First-principles data

At the transition-state theory on optB88-vdW//r²SCAN+rVV10 level, the reaction [C6H13S]* + MoCl5 → Cl* + [C6H13S]MoCl4* at a full inhibitor layer of hexanethiol (bound by HexSH → C6H13S* + ½ H2; 5.9 per nm²) on clean (110) facet of Mo (1.54 nm² slab cell, gas phase at 10 Pa) (remark: not checked against measurements; each molecule is taken to wait as the bound ion; from a constrained structure, not a true saddle; the adsorbed precursor is ionized, so this holds only at about one per cell; the top may be a constrained point on the way into the layer; with estimated vibrations) shows a Arrhenius activation energy of the reaction from the adsorbed state (400 °C) of 2.77 eV, a log10 of the rate constant of the reaction from the adsorbed state in s⁻¹ (400 °C) of -8.6 and a log10 of the forward rate per site in s⁻¹, ignoring the reverse reaction (400 °C) of -12.4.

According to transition-state theory on rev-vdW-DF2//r²SCAN+rVV10, the reaction N-H* + Hf(MeCp)2Me(OMe) → N-Hf(MeCp)2Me* + MeOH (Hf(MeCp)2Me(OMe) = methoxo(methyl)bis(methylcyclopentadienyl)hafnium) on amorphous Si3N4 with 4.3 F and 4.3 NH per nm² (1.16 nm² cell, gas at 10 Pa) (remark: this method missed its lab check on sticking probabilities; its edge-sharing tetrahedra may be unusually reactive; one patch of a glass that a learned potential made; the slab has a lower form; with estimated vibrations) has a Arrhenius activation energy of the reaction from the adsorbed state (250 °C) of 1.12 eV, a log10 of the rate constant of the reaction from the adsorbed state in s⁻¹ (250 °C) of 0.6, a log10 of the reverse rate constant in s⁻¹ (250 °C) of 6.4 and a log10 of the reaction probability per collision (250 °C) of -10.8.

According to transition-state theory on rev-vdW-DF2//r²SCAN+rVV10, the reaction [C3H2N2]H* + HfCl4 → [C3H2N2]HfCl3* + HCl at a full inhibitor layer of imidazole (bound by imidazole → C3H3N2* + ½ H2; 6.1 per nm²), less one molecule per cell, on clean (111) facet of Cu (1.48 nm² slab cell, gas phase at 10 Pa) (remark: not checked against measurements; with estimated vibrations) has a Arrhenius activation energy of the reaction from the adsorbed state (250 °C) of 1.76 eV, a log10 of the rate constant of the reaction from the adsorbed state in s⁻¹ (250 °C) of -3.9 and a log10 of the reaction probability per collision (250 °C) of -14.5.

According to transition-state theory on rev-vdW-DF2//r²SCAN+rVV10, the reaction [C6H5O]* + Ru(EtCp)2 → EtCp* + [C6H5O]Ru(EtCp) (Ru(EtCp)2 = bis(ethylcyclopentadienyl)ruthenium) at a full inhibitor layer of phenol (bound by phenol + OH* → C6H5O* + H2O; 4.1 per nm²) on amorphous SiO2 with 4.1 OH per nm² (1.45 nm² cell, gas at 10 Pa) (remark: not checked against measurements; from a constrained structure, not a true saddle; one patch of a glass that a learned potential made; the slab has a lower form; with estimated vibrations) has a Arrhenius activation energy of the reaction from the adsorbed state (250 °C) of 5.78 eV, a log10 of the rate constant of the reaction from the adsorbed state in s⁻¹ (250 °C) of -44.6 and a log10 of the reaction probability per collision (250 °C) of -56.2.

According to transition-state theory on rev-vdW-DF2//r²SCAN+rVV10, the reaction O-H* + HfCp(OMe)3 → O-Hf(OMe)3* + CpH (HfCp(OMe)3 = (cyclopentadienyl)trimethoxohafnium) at a full inhibitor layer of (dimethylamino)trimethylsilane (bound by SiMe3(NMe2) + H* → SiC3H9* + C2H7N; 2.5 per nm²), less one molecule per cell, on amorphous HfO2 with 6.7 OH per nm² (1.19 nm² cell, gas at 10 Pa) (remark: not checked against measurements; one patch of a glass that a learned potential made; with estimated vibrations) has a Arrhenius activation energy of the reaction from the adsorbed state (250 °C) of 0.91 eV, a log10 of the rate constant of the reaction from the adsorbed state in s⁻¹ (250 °C) of 3.3, a log10 of the reverse rate constant in s⁻¹ (250 °C) of -1.3 and a log10 of the reaction probability per collision (250 °C) of -8.9.

According to transition-state theory on r²SCAN+rVV10, the reaction [C8H19O3P]* + Mo(CO)6 → [C8H19O3P]Mo(CO)5* + CO at a full inhibitor layer of octylphosphonic acid (bound by OctPO3H2 → OctPO3H2*; 4.5 per nm²) on amorphous Al2O3 with 7.2 OH/nm² (1.11 nm² slab cell, gas phase at 10 Pa) (remark: not checked against measurements; from a constrained structure, not a true saddle; one patch of a glass that a learned potential made; the reference layer relaxed to a lower form; the slab has a lower form; with estimated vibrations) has a Arrhenius activation energy of the reaction from the adsorbed state (250 °C) of 4.97 eV, a log10 of the prefactor of the reaction from the adsorbed state in s⁻¹ (250 °C) of 12.3, a log10 of the rate constant of the reaction from the adsorbed state in s⁻¹ (250 °C) of -35.6 and a log10 of the reaction probability per collision (250 °C) of -48.1.

At the transition-state theory on optB88-vdW//r²SCAN+rVV10 level, the reaction C6H4N3* + H2 → benzotriazole + H* at a full inhibitor layer of benzotriazole (bound by benzotriazole → C6H4N3* + ½ H2; 5.0 per nm²) on clean TiN(100) (1.78 nm² slab cell, gas phase at 10 Pa) (remark: r2SCAN+rVV10 missed its lab check on layers' densities and losses) shows a Arrhenius activation energy of the reaction from the adsorbed state (250 °C) of 0.49 eV, a log10 of the rate constant of the reaction from the adsorbed state in s⁻¹ (250 °C) of 7.3, a log10 of the reverse rate constant in s⁻¹ (250 °C) of 9.4, a Arrhenius activation energy of desorption of the gaseous product (250 °C) of 1.88 eV, a log10 of the rate constant of desorption of the gaseous product in s⁻¹ (250 °C) of 1.0 and a log10 of the reaction probability per collision (250 °C) of -15.5.

According to transition-state theory on r²SCAN+rVV10, the reaction C5H14NSi* + H2 → SiMe3(NMe2) + H* at a full inhibitor layer of (dimethylamino)trimethylsilane (bound by SiMe3(NMe2) → SiC5H14N* + ½ H2; 2.0 per nm²) on clean (110) facet of W (1.48 nm² slab cell, gas phase at 10 Pa) (remark: this method missed its lab check on layers' densities and losses; the saddle may be that of another motion) has a Arrhenius activation energy of the reaction from the adsorbed state (250 °C) of 0.27 eV, a log10 of the prefactor of the reaction from the adsorbed state in s⁻¹ (250 °C) of 10.1, a log10 of the rate constant of the reaction from the adsorbed state in s⁻¹ (250 °C) of 7.5, a log10 of the reverse rate constant in s⁻¹ (250 °C) of 5.7 and a log10 of the reaction probability per collision (250 °C) of -4.6.

At the transition-state theory on optB88-vdW//r²SCAN+rVV10 level, the reaction MoOCl3* + H2 → MoHOCl2* + HCl on non-crystalline TiO2 with 4.1 OH nm⁻², on which O-H* + MoOCl4 → O-MoOCl3* + HCl has taken place (1.46 nm² slab cell, gas phase at 10 Pa) (remark: not checked against measurements; an unconfirmed saddle; one patch of a glass that a learned potential made; with estimated vibrations) shows a Arrhenius activation energy of the reaction from the adsorbed state (250 °C) of 0.75 eV, a log10 of the rate constant of the reaction from the adsorbed state in s⁻¹ (250 °C) of 4.2, a log10 of the reverse rate constant in s⁻¹ (250 °C) of 12.2 and a log10 of the reaction probability per collision (250 °C) of -9.5.

According to transition-state theory on optB88-vdW//r²SCAN+rVV10, the reaction [C4H9O3P]H* + HfCl4 → [C4H9O3P]HfCl3* + HCl at a full inhibitor layer of butylphosphonic acid (bound by BuPO3H2 + OH* → PC4H10O3* + H2O; 1.4 per nm²) on OH-terminated a-WO3 (4.1 OH/nm²) as a model for tungsten native oxide (1.46 nm² slab cell, gas phase at 10 Pa) (remark: not checked against measurements; an unconfirmed saddle; one patch of a glass that a learned potential made; with estimated vibrations) has a Arrhenius activation energy of the reaction from the adsorbed state (250 °C) of 0.41 eV, a log10 of the rate constant of the reaction from the adsorbed state in s⁻¹ (250 °C) of 9.1 and a log10 of the reaction probability per collision (250 °C) of 0.0.

According to transition-state theory on r²SCAN+rVV10, the reaction MoOCl4 → MoOCl3* + Cl* on clean (10-10) facet of Ru (0.92 nm² slab cell, gas phase at 10 Pa) (remark: this method missed its lab check on sticking probabilities; a bond of the adsorbed molecule is much longer than in the gas; other bonds change too; r2SCAN+rVV10's magnetism here may be an artefact) has a Arrhenius activation energy of the reaction from the adsorbed state (250 °C) of 0.18 eV, a log10 of the prefactor of the reaction from the adsorbed state in s⁻¹ (250 °C) of 12.7 and a log10 of the rate constant of the reaction from the adsorbed state in s⁻¹ (250 °C) of 11.0.

At the transition-state theory on rev-vdW-DF2//r²SCAN+rVV10 level, the reaction C3H9OSi* + H2O → C3H10OSi + OH* at a full inhibitor layer of (dimethylamino)trimethylsilane (bound by SiMe3(NMe2) + H* → SiC3H9* + C2H7N; 2.8 per nm²) on wz-CoO(0001) with 5.7 bridging OH nm⁻², as a model of the native oxide on cobalt (1.40 nm² slab cell, gas phase at 10 Pa) (remark: r2SCAN+rVV10 missed its lab check on layers' densities and losses; a higher saddle may lie on the way; includes a rearrangement of the surface; the saddle may be that of another motion; the top comes before the co-reactant splits; this method nearly closes the oxide's gap) shows a Arrhenius activation energy of the reaction from the adsorbed state (250 °C) of 0.77 eV and a log10 of the rate constant of the reaction from the adsorbed state in s⁻¹ (250 °C) of 5.4.

At the transition-state theory on r²SCAN+rVV10 level, the reaction Ru(chd)(CO)3 → RuC9H8O3* (in which its C bonds to the surface's O; Ru(chd)(CO)3 = tricarbonyl(1,3-cyclohexadiene)ruthenium) on amorphous-like RuO2 layer on Ru(0001) with 3.8 surface OH per nm² (modelling Ru's native oxide) (1.57 nm² slab cell, gas phase at 10 Pa) (remark: this method missed its lab check on sticking probabilities; a lower, reacted state exists; one patch of a glass that a learned potential made) shows a Arrhenius activation energy of the reaction from the adsorbed state (250 °C) of 0.37 eV, a log10 of the prefactor of the reaction from the adsorbed state in s⁻¹ (250 °C) of 11.7, a log10 of the rate constant of the reaction from the adsorbed state in s⁻¹ (250 °C) of 8.1, a log10 of the reverse rate constant in s⁻¹ (250 °C) of 4.6 and a log10 of the forward rate per site in s⁻¹, ignoring the reverse reaction (250 °C) of 3.4.

At the transition-state theory on HSE06-D3(BJ)//r²SCAN+rVV10 level, the reaction Ru(cymene)* + H2 → RuH(cymene)* + H* (with that H on an atom that held the fragment) on amorphous MoO3 with 4.1 OH per nm² (a model of molybdenum's native oxide), carrying the product of Ru(cymene)(chd) → Ru(cymene)* + chd (1.46 nm² slab cell, gas phase at 10 Pa) (remark: not checked against measurements; a lower path may exist; from a constrained structure, not a true saddle; includes a rearrangement of the surface; one patch of a glass that a learned potential made; the precursor's own reaction is doubtful; with estimated vibrations) shows a Arrhenius activation energy of the reaction from the adsorbed state (250 °C) of 0.22 eV, a log10 of the rate constant of the reaction from the adsorbed state in s⁻¹ (250 °C) of 12.0 and a log10 of the forward rate per site in s⁻¹, ignoring the reverse reaction (250 °C) of 5.2.

According to transition-state theory on r²SCAN+rVV10, the reaction Ru(C6H6)* + H2 → Ru(H2)* + C6H6 (with the co-reactant's H-H bond parted) on hydroxylated monoclinic ZrO2(-111), with 4.5 bridging OH per nm², carrying the product of Ru(C6H6)(chd) → Ru(C6H6)* + chd (1.33 nm² slab cell, gas phase at 10 Pa) (remark: not checked against measurements; a lower path may exist) has a Arrhenius activation energy of the reaction from the adsorbed state (250 °C) of 0.67 eV, a log10 of the prefactor of the reaction from the adsorbed state in s⁻¹ (250 °C) of 11.9, a log10 of the rate constant of the reaction from the adsorbed state in s⁻¹ (250 °C) of 5.5 and a log10 of the reaction probability per collision (250 °C) of -12.6.